| Formula | Symmetry | System | Functional | Remark | Energy relative to the ordered Cmmm structure [meV per atom] |
|---|---|---|---|---|---|
| Ta3Nb3W4Mo4 | Amm2 | Amm2 order with 50% unlike pairs | HSE06 | doubtful: it includes the strain energy of another functional's geometry | 0.694 |
| MnFeCo6 | Pmmm, orthorhombic | - | HSE06 | doubtful: it includes the strain energy of another functional's geometry | -10.34 |
| Pb2CdSnTe4 | P-1, triclinic | - | PBEsol | - | -6.961 |
| ordered Ba0.25Ca0.75S | Cmmm, orthorhombic | Imma ordering | PET-OMat-S (machine-learned potential) | - | 0.021 |
| Na2PbI4 | Imma, orthorhombic | 62% unlike-species pairs, Imma ordering | SCAN+rVV10 | doubtful: it includes the strain energy of another functional's geometry | 47.99 |
| Ca2SiTe4 | Imma, orthorhombic | 62% unlike-species pairs, Imma ordering | LDA | doubtful: it includes the strain energy of another functional's geometry | 140.0 |
| HfTi2Zn2Al2 | Cm, monoclinic | 50% unlike-species pairs, Cm ordering | HSE06 | doubtful: it includes the strain energy of another functional's geometry | 0.222 |
| ordered GaSb0.5As0.5 | Pmn21, orthorhombic | - | PBEsol | doubtful: a label or description may not fit the structure that was computed | 10.69 |